Computed values

the reaction SiBr(CH3)2* → SiBrCH3* + CH3* on W(110) | r2SCAN+rVV10//rev-vdW-DF2 (remark: not checked against measurements) | ΔE of reaction with adsorbates at infinite separation: 0.08 eV
OH/H-terminated AlN(10$\bar{1}$0) (one OH on each surface Al, one H on each surface N), band of the bend of OH bonded to Al (mixed with the Al-O stretch of OH bonded to Al; 4 modes per cell) at the reacting site before the step O-H* + HfCl4 → O-HfCl3* + HCl, 0.9 nm² surface cell | rev-vdW-DF2 (remark: not checked against measurements) | IR intensity per cell from the dynamic dipole normal to the surface: 78 km/mol
rutile GeO2 (P42/mnm), Al on Ge's site next to Ga on Ge's site, charge -1, spin 1/2, about Cs symmetry, nucleus: O with 2 Ge at 1.86 to 1.88 Å and 1 Al at 1.88 Å, 2.6 Å from the atom with the most spin, mean of 2 alike | r2SCAN on HSE06 geometries (remark: in a test radical the isotropic part was over 25% off the all-electron value) | isotropic ¹⁷O HFCC: -6.17 MHz | ¹⁷O anisotropic HFCC A$_{aniso}$ (A∥ = A$_{iso}$ + 2A_aniso): -8.19 MHz
(001)-oriented polar orthorhombic ZrO$_{2}$ (space group Pca2_1) between short-circuited (110)-oriented molybdenum electrodes, 8 cation planes thick, bcc Mo strained to fit the film, abrupt single-domain model, polarization counted from cubic fluorite, with 1/2 O added and 1/2 H added for each outermost cation at its top interface | RPBE on r2SCAN+rVV10 geometries (remark: not checked against measurements) | ferroelectric modulation of the two-interface mean electron barrier (P↑ minus P↓): 0.06 eV | energy difference between polarization states (up minus down): -0.07 J/m^2
bare GaN(10-10), N atom (bonded to 3 H, and to Ga of the surface; donating an H bond to N) of intact adsorbed NH3, coverage 1.01 per nm² | HSE06 ΔSCF on r2SCAN+rVV10 geometries (remark: not checked against measurements) | N 1s binding energy shift relative to N bonded to 3 H in gas-phase NH$_{3}$: 0.21 eV
Ir(111) (clean surface), ordered monolayer of the alcohol C8H18O (R-OH → RO* + ½ H2, R = octyl), areal density 5.24 nm⁻², 1-molecule supercell | r2SCAN+rVV10 on rev-vdW-DF2 geometries (remark: not checked against measurements; a thicker slab probably binds a little more strongly) | monolayer formation energy per molecule from the uncoated substrate and the vapor (negative values favorable): -0.67 eV
Al3Sc (Pm-3m), Sb migration by the vacancy mechanism, on Al's site, paired with a vacancy of Al | PBEsol on r2SCAN geometries (remark: not checked against measurements; activation energies built on it missed their lab check) | 3D migration barrier: 1.15 eV | energy of the highest solute–vacancy exchange transition state above the lowest-energy solute–vacancy pair: 0.99 eV
In-Zn-O in the amorphous phase (In:Zn at. ratio 1:3), O atom (bonded to 1 In and 3 Zn; 3.16 Å from the defect) at an O vacancy with one H 3.9 Å away (charge -1; as H on metal; the missing O was bonded to 1 In and 3 Zn; the metals nearest to the vacant site are Zn at 1.5 Å, Zn at 1.7 Å, Zn at 1.8 Å, Zn at 2.6 Å and Zn at 2.9 Å) | LAK on r2SCAN geometries (remark: such values missed their lab check; a learned potential made the glass; metals trap two of the electrons, and in HSE06 such forms are almost never as stable as charge +1) | nuclear quadrupole coupling constant C_Q of ¹⁷O: -0.95 MHz
bare WC(0001), ending in W, ordered monolayer of the carboxylic acid C19H38O2 (R-COOH → RCOO* + ½ H2, R = octadecyl) | BEEF-vdW on rev-vdW-DF2 geometries (remark: not checked against measurements; a small difference, which magnifies errors; at one density or more, a carboxylate has bent over, and binds through its carbon too) | grafting energy per additional molecule between grafting densities of 3.90 and 4.55 nm⁻² (negative = favourable): -0.8 eV | grafting energy per additional molecule between grafting densities of 4.55 and 5.47 nm⁻² (negative = favourable): -1.8 eV
cubic BAs, $\mathrm{Co_{i}}$ center, minimum-energy geometry along the jump path | DFT (r2SCAN) (remark: not checked against measurements) | relaxation volume of the defect with charge 0: 7.9 Å^3
amorphous oxide with a metal composition of In:Ga:Zn = 2:3:1, O atom (of a hydroxyl; neighbours Ga at 1.91 Å (which has 4 O), In at 2.25 Å (5 O), Zn at 2.45 Å (5 O); H at 0.982 Å; 0.98 Å from the defect) at interstitial H (charge +1; as a hydroxyl; nearest metals Ga at 2.5 Å, In at 2.7 Å, In at 2.9 Å, Zn at 3.1 Å and Ga at 3.1 Å) | DFT (r2SCAN) (remark: such values missed their lab check; a learned potential made the glass) | nuclear quadrupole coupling constant C_Q of ¹⁷O: -5.34 MHz | quadrupolar asymmetry parameter η$_{Q}$: 0.79
reaction Ru(hfac)2(CO)2* → Ru(hfac)2(CO)* + CO* on Ru(0001) precovered with 5.0 H per nm², 1.59 nm² cell, hfac: hexafluoroacetylacetonate | rev-vdW-DF2 (remark: this method missed its lab check on clean surfaces' barriers; the search may have missed a lower arrangement of the layer) | activation barrier relative to the adsorbed reactant: 0.24 eV | ΔΔE_TS (covered − clean, each vs. gas phase): 0.17 eV
amorphous oxide with a metal composition of In:Ga:Zn = 3:1:1, Zn atom (bonded to 4 O; 3.63 Å from the defect) at an O vacancy holding one H (charge -1; as H on metal; the missing O was bonded to 2 In, 1 Ga and 1 Zn; nearest metals Zn at 2.0 Å, Ga at 2.1 Å, In at 2.3 Å, In at 2.5 Å and In at 3.2 Å) | DFT (r2SCAN) (remark: not checked against measurements; a learned potential made the glass; it may ionize in a larger cell; metals trap two of the electrons, and in HSE06 such forms are almost never as stable as charge +1; without the cell's charged background, about 0.2 eV higher per unit of positive charge; with the core hole its sign may differ) | ΔE$_{B}$(Zn 1s, initial state) with respect to the pristine-film Zn average: -0.40 eV | Zn 1s binding energy shift in the initial-state approximation, relative to the same atom without the defect: 0.10 eV
N_O point defect close to the interface of amorphous SiO$_{2}$ on amorphous InGaZnO$_{4}$, 6.5 Å into the amorphous InGaZnO4 from interface 1, at a site bonded to 1 Ga + 1 In + 1 Zn, Fermi level at the VBM of amorphous InGaZnO4, against N2 molecules and O2 molecules | hybrid DFT (HSE06) (remark: one site in one model; includes a wider rearrangement of the stack; not converged with the cell's size; an unsure charge correction; not checked against measurements) | defect formation energy E$_{f}$ for q = +4: -4.99 eV | defect formation energy E$_{f}$ for q = +3: -2.11 eV
β-Ga$_{2}$O$_{3}$ (C2/m), $\mathrm{K_{Ga}}$ center, Ga site type: 6 × O at mean 2.00 Å, spin polarization 1 μB at q = +1 and 0 μB at q = 0 | hybrid DFT (HSE06) (remark: the same atoms are lower as another defect; the carrier changes its orbital on the way; such barriers missed their lab check, and real ones can be far lower) | classical electron capture barrier at charge +1 from the configuration coordinate diagram: 0.59 eV | Marcus-theory energy barrier to electron capture, initial charge +1: 0.81 eV
IrF$_{6}$ adsorbed on silicon-terminated IrSi(011) (lattice axes b < a < c) with a precoverage of 7.6 Cl per nm², supercell area of 1.57 nm² | rev-vdW-DF2 (remark: this method missed its lab check on clean surfaces) | adsorption energy, with more negative values meaning stronger binding: -2.38 eV
monoclinic HfO2 (P21/c), Al on Hf's site next to S on O's site, charge 0, spin 1/2, on the O site with 3 Hf at a mean 2.08 Å, about C1 symmetry, nucleus: Hf with 7 O at 2.04 to 2.27 Å, 3.53 Å from the atom with the most spin | hybrid DFT (HSE06) (remark: this charge is never the stable one; the isotropic part lacks core polarization) | smallest-magnitude principal value of the ¹⁷⁷Hf hyperfine tensor: -8.12 MHz | ¹⁷⁷Hf principal hyperfine coupling constant (middle by magnitude): -9.11 MHz | largest-magnitude principal value of the ¹⁷⁷Hf hyperfine tensor: -9.72 MHz
baddeleyite (ZrO$_{2}$), substitutional vanadium impurity at the Zr site, spin state with total moment 0 μB for defect charge +1 and 1 μB for defect charge 0 | DFT (r2SCAN) (remark: the host also self-traps holes; such energies were too low in their lab check) | vertical emission energy for recombination of a valence band hole with the defect in charge state 0: 0.63 eV | vertical photoionization energy for hole emission from charge state +1: 2.60 eV
ligand dissociation step Ni(cyclo[C(CHCH$_{3}$)CHCHCHCH])(ad) → cyclo[C(CHCH$_{3}$)CHCHCHCH](ad) + Ni(ad) on the Al-terminated (10$\bar{1}$1) facet of Ni$_{2}$Al$_{3}$ | harmonic transition-state theory on RPBE//rev-vdW-DF2 (remark: the surface itself rearranges; a lower minimum than the products' lies just after the saddle) | log10 of the site-normalized backward rate constant in s⁻¹ at unit coverages, 300 °C: 5.5
diamond-cubic Ge, $\mathrm{S_{Ge}}$-$\mathrm{H_{i}}$ associate, charge-state-specific ground-state geometry | DD-r2SCAN | ΔV$_{rel}$ (q = +1, E$_{F}$ = E$_{V}$): 11.0 Å^3 | V$_{rel}$ (q = +1, E$_{F}$ = CBM): 18.7 Å^3 | sensitivity of the defect formation energy to biaxial tensile strain in the (001) plane, charge state +1, electron chemical potential at the VBM: -66 meV/% | lowest slope of formation energy vs. tensile strain among defect orientations, uniaxial stress along [110], charge +1, Fermi level at the valence band maximum: -76 meV/% | strain coefficient of the formation energy (tension positive) for uniaxial loading along [110] with free lateral relaxation, most positive over orientations, charge +1, Fermi level at E$_{V}$: 11 meV/%
InN (P63mc) with Si on 6.25% of the In sites (2.0×10²¹ cm⁻³), periodic array of neutral dopants, at the undoped r2SCAN lattice, no spin-orbit coupling | TASK on r2SCAN geometries (remark: not checked against measurements) | Fermi energy E$_{F}$ above the conduction-band minimum (CBM): 1.965 eV
Au in the Σ5 (001) twist grain boundary of BCC Mo, solute coverage of one atom per 0.99 nm² | DFT (r2SCAN) (remark: not checked against measurements) | ΔE$_{seg}$,FS from substitutional bulk Mo, minimum-energy site on either fracture surface, negative if bound: -2.54 eV
MoI$_{4}$(a) → MoI$_{3}$(a) + I(a) on Si-terminated Mo$_{3}$Si(110) predosed to a coverage of 14.8 H atoms/nm², supercell area of 1.35 nm² | rev-vdW-DF2 (remark: this method missed its lab check on clean surfaces' barriers; the layer rearranges into a higher form than its reference, and a lower one may exist) | E$_{TS}$ − E(gas-phase reactant): -2.69 eV | ΔΔE_TS (covered − clean, each vs. gas phase): 1.09 eV
uncoated MgO(100) substrate, ordered monolayer of the thiol C18H38S (R-SH → RS* + H*, R = octadecyl, H* on a surface anion), areal density 4.55 nm⁻², 2-molecule supercell | rev-vdW-DF2 (remark: not checked against measurements; protons moved, so the layer isn't quite the equation's product) | monolayer formation energy per molecule from the uncoated substrate and the vapor (negative values favorable): -2.00 eV | area-normalized reaction energy with respect to the uncoated substrate and the vapor (negative values favorable): -9.1 eV/nm²
an O vacancy near the interface of Al2O3 on In0.5Ga0.5As(110), 4.2 Å into the amorphous Al2O3 from interface 2, the lower (110) face of In0.5Ga0.5As against Al2O3, at a site bonded to 3 Al, Fermi level at the VBM of In0.5Ga0.5As, against O2 molecules | hybrid DFT (HSE06) (remark: one site in one model; includes a wider rearrangement of the stack; a lower structure may be missing; not checked against measurements) | defect formation energy E$_{f}$ for q = +2: 5.17 eV
alpha-Al2O3 (R-3c), Ge on Al's site next to Zn on Al's site, charge +1, spin 1/2, about C1 symmetry, nucleus: O with 3 Al at 1.86 to 1.95 Å and 1 Zn at 1.92 Å, 3.93 Å from the atom with the most spin | r2SCAN on HSE06 geometries | quadrupolar coupling constant χ of oxygen-17: -3.89 MHz | Voronoi atomic spin population ρ: 0.156 electrons
a free-standing (0001) film of 4 cation layers cut from hexagonal (P-3m1) La2O3, indexed on a 3.9 × 3.9 × 6.1 Å cell, 2×2 cell, with 2 × (O added as a peroxide) on each face per 53 Å² cell | r2SCAN+rVV10 (remark: not checked against measurements; the k-mesh can miss a band edge) | χ (bulk CBM, two-surface average): 1.26 eV
TiSi$_{2}$ (Cmcm), Cd dissolved, chemical potentials bounded by the elemental phases or spontaneous vacancy formation, competing compounds not considered | PBEsol on r2SCAN geometries (remark: not checked against measurements) | activation energy for interstitial diffusion at equilibrium under Ti-rich conditions, referenced to the most stable site: 6.64 eV | activation energy for interstitial diffusion at equilibrium under Si-rich conditions, referenced to the most stable site: 5.63 eV
low-density a-InGaZnO$_{4}$ model with ρ = 5.24 g·cm⁻³, O atom (of a hydroxyl; neighbours Zn at 2.11 Å (which has 4 O), In at 2.28 Å (6 O), In at 2.37 Å (6 O); H at 0.975 Å; 0.97 Å from the defect) at interstitial H (charge +1; as a hydroxyl; nearest metals Zn at 2.5 Å, Zn at 2.5 Å, In at 2.8 Å, In at 2.8 Å and Ga at 2.9 Å), broadening = 1 eV, energy calibrated to expt. ZnO peak | r2SCAN with half a core hole (remark: such values missed their lab check; a learned potential made the glass; includes a lasting rearrangement of the glass) | O K-edge absorption threshold (taken at a cross-section of 0.25 Mb): 533.40 eV | O K-edge XAS intensity-weighted average energy (IWAE, 528–548 eV): 539.58 eV | energy position of peak 1 of 2 in the O K-edge X-ray absorption near-edge structure: 536.8 eV | O K-edge NEXAFS peak energy (2nd peak out of 2): 538.9 eV
thiophene adsorbed on Si(111), with one H on each top Si atom, molecularly adsorbed at 0.87 per nm² | RPBE-D3//r2SCAN+rVV10 (remark: not checked against measurements) | E$_{ad}$ (negative values indicate attraction to the surface): -0.31 eV
amorphous Ga-Zn oxide (Ga:Zn = 5:1), O atom (bonded to 2 Ga and 1 Zn; 2.60 Å from the defect) at an O vacancy holding two H (charge 0; as two H on metals; the missing O was bonded to 2 Ga and 1 Zn; nearest metals Ga at 1.7 Å, Ga at 1.9 Å, Zn at 2.0 Å, Ga at 3.0 Å and Ga at 3.2 Å) | DFT (r2SCAN) (remark: such values missed their lab check; a learned potential made the glass) | nuclear quadrupole coupling constant C_Q of ¹⁷O: 4.65 MHz | quadrupolar asymmetry parameter η$_{Q}$: 0.50
gaseous GaHCl2, name: dichlorohydridogallium | binary-encounter-Bethe (BEB) theory on Hartree-Fock orbitals with an ωB97M-V threshold (remark: this method missed its lab check) | peak electron-impact total ionization cross section (TICS): 9.35 Å²